Computed values

Task: estimate the r2SCAN result for ordered Sr0.5Ca0.5Ga [Amm2].
Answer: elastic stiffness constant C11 92.6 GPa, elastic stiffness constant C12 18.0 GPa, elastic stiffness constant C13 18.8 GPa, elastic stiffness constant C22 49.5 GPa, elastic stiffness constant C23 29.5 GPa and elastic stiffness constant C33 47.5 GPa

Task: estimate the r2SCAN result for Sr3In2Al [Pnma].
Answer: orbital-resolved DOS at EF for Sr 4d (eV⁻¹ per Sr atom) 0.40, orbital-resolved DOS at EF for In 5s (eV⁻¹ per In atom) 0.016, orbital-resolved DOS at EF for In 5p (eV⁻¹ per In atom) 0.74 and orbital-resolved DOS at EF for Al 3p (eV⁻¹ per Al atom) 0.25

Task: estimate the r2SCAN result for NiFeTi2 [Fm-3m].
Answer: reflectivity (450 nm) 50 %, reflectivity (550 nm) 51 %, reflectivity (633 nm) 53 % and reflectivity (650 nm) 53 %

Task: estimate the r²SCAN+rVV10 result for InYBa2Se5 [Cmc21].
Answer: slope of Eg versus pressure -17.0 meV/GPa, computed hydrostatic deformation potential of the gap (dE_g/dlnV) 0.67 eV, computed volume deformation potential of the minimum direct band gap 0.67 eV and bulk modulus of elasticity 39.6 GPa

Q: What does r2SCAN give for NdHF10B2 [P21/m]?
A: The electron effective mass along b is 1.6 m_0, the effective electron mass at 2° to the [101] direction is 8.1 m_0 and the effective electron mass at 14° to the [10−1] direction is 19 m_0.

Task: estimate the r2SCAN result for AgZrY [Cmcm].
Answer: Vzz at the Ag nucleus 1.88 ×10²¹ V/m² and EFG asymmetry parameter η at the Ag site 0.65

Task: estimate the r2SCAN result for Ta6MnIn [Pm-3].
Answer: computed band gap Eg 0.00 eV

Q: What does r2SCAN give for ZrWB2 [Amm2]?
A: The reflectivity (450 nm) is 46 %, the reflectivity (550 nm) is 53 %, the reflectivity (633 nm) is 56 % and the reflectivity (650 nm) is 57 %.

Task: estimate the r²SCAN+rVV10 result for Fr3ICl2 [P-3m1].
Answer: energy separation ΔE to the next valence band 0.00 eV

Q: What does r2SCAN give for MgIn3 [Pm-3m]?
A: The CIELAB lightness is 96, the a* (CIELAB colour) is 0.00, the CIELAB b* (+ yellow, − blue) is 0.00 and the CIE 1976 a,b chroma is 0.00.

Task: estimate the r²SCAN+U+rVV10 result for Mn5PbBr12 [C2/m].
Answer: absolute difference between majority- and minority-spin VBM energies 0.09 eV and conduction band edge splitting ΔEc between spin channels 0.36 eV

Q: What does r2SCAN give for Ga2Rh4NiMg [P4/mmm]?
A: The Ni 3d orbital occupancy per atom is 8.6, the barycentre of the filled part of the Ni 3d band referenced to the Fermi energy is -2.48 eV, the Rh 4d orbital occupancy per atom is 8.5, the barycentre of the filled part of the Rh 4d band referenced to the Fermi energy is -2.60 eV, the Ga 4s orbital occupancy per atom is 1.2 and the barycentre of the filled part of the Ga 4s band referenced to the Fermi energy is -7.31 eV.

Task: estimate the r²SCAN+rVV10 result for La5Sb4S [I4/m].
Answer: barycentre of the filled part of the Sb 5p band referenced to the Fermi energy -2.23 eV, S 3p orbital occupancy per atom 4.7 and barycentre of the filled part of the S 3p band referenced to the Fermi energy -4.08 eV

Task: estimate the r2SCAN result for Sc2Ba3O5F2 [I4/mmm].
Answer: in-plane (ab) electron effective mass 0.68 m_0 and electron effective mass me* along the c direction 0.90 m_0

Q: What does r2SCAN give for ZrNi4Al3 [R-3m]?
A: The reflectivity (450 nm) is 43 %, the reflectivity (550 nm) is 51 %, the reflectivity (633 nm) is 51 % and the reflectivity (650 nm) is 51 %.

Task: estimate the r2SCAN result for Pt14CuGa [Amm2].
Answer: computed band-gap energy (incl. SOC) 0.00 eV

Q: What does r²SCAN+rVV10 give for Ag2TeSe4 [Pbam]?
A: The orbital-resolved DOS at EF for Ag 4d (eV⁻¹ per Ag atom) is 0.20, the orbital-resolved DOS at EF for Te 5s (eV⁻¹ per Te atom) is 0.053, the orbital-resolved DOS at EF for Te 5p (eV⁻¹ per Te atom) is 0.60 and the orbital-resolved DOS at EF for Se 4p (eV⁻¹ per Se atom) is 0.57.

Q: What does r²SCAN shifted to the HSE06 gap give for Nd3LaO6 [R-3]?
A: The n(0) is 1.95, the ion-clamped dielectric constant is 3.80, the index of refraction n for 589 nm light is 1.99, the optical anisotropy Δn in the long-wavelength limit is 0.011, the birefringence at 589 nm is 0.012 and the V-number is 38.

Q: What does r2SCAN give for erbium(III) selenite [P-1]?
A: The electron effective mass m* is 1.90 m_0.

Task: estimate the r²SCAN+U+rVV10 result for VK2Cl4F [P4/mmm].
Answer: c-axis hole effective mass 6.8 m_0

Q: What does r2SCAN give for KSr2PuO6 [P21/c]?
A: The hole eff. mass (14° from c) is 3.1 m_0, the hole effective mass along [010] is 4.1 m_0 and the hole mass 14° off the bc-plane normal is 5.3 m_0.

Q: What does r²SCAN shifted to the HSE06 gap give for Ti4CaN6 [Cmcm]?
A: The n(0) is 3.40, the ion-clamped dielectric constant is 11.5, the index of refraction n for 589 nm light is 3.48, the optical anisotropy Δn in the long-wavelength limit is 0.314, the birefringence at 589 nm is 0.438 and the direct optical absorption onset E_onset at 1 μm⁻¹ is 1.51 eV.

Q: What does r2SCAN give for SnGaRhNiLa [P4/nmm]?
A: The unscreened Drude plasma energy is 3.85 eV, the lowest principal unscreened plasma frequency is 3.07 eV, the lowest plasmon energy is 13.20 eV, the −Re(ε)/Im(ε) at a wavelength of 633 nm is 0.25, the solar absorptivity of the opaque material is 43 % and the T_lum (film thickness 10 nm) is 32 %.

Q: What does r2SCAN give for GaV2Ti [Cmcm]?
A: The Ti 3d orbital occupancy per atom is 2.9, the barycentre of the filled part of the Ti 3d band referenced to the Fermi energy is -1.28 eV, the V 3d orbital occupancy per atom is 4.0, the barycentre of the filled part of the V 3d band referenced to the Fermi energy is -1.45 eV, the Ga 4s orbital occupancy per atom is 1.2 and the barycentre of the filled part of the Ga 4s band referenced to the Fermi energy is -6.71 eV.